amorphous multicomponent oxide with In, Ga and Zn cations in a mole ratio of 1:3:2, O atom (neighbours Ga at 1.89 Å (which has 4 O), Ga at 1.90 Å (4 O), Zn at 2.26 Å (5 O), In at 2.37 Å (4 O); 2.73 Å from the defect) at an O vacancy (charge +1; the missing O was bonded to 1 In and 2 Ga; nearest metals In at 2.1 Å, Ga at 2.1 Å, Ga at 2.8 Å, Ga at 3.2 Å and Ga at 3.3 Å) / r²SCAN (remark: a learned potential made the glass; it may ionize in a larger cell; this form is never the stable one in HSE06) / net s spin on the atom (in its PAW sphere) 0.016 electrons / net p spin on the atom (in its PAW sphere) 0.055 electrons
atomic H adsorbed on hydroxylated monoclinic ZrO2(-111), with 2.3 terminal OH, 2.3 bridging OH and 2.3 H2O per nm², adsorbate density 0.75 nm^-2 / r²SCAN+rVV10 / shortest bond from adsorbate H to surface O 0.97 Å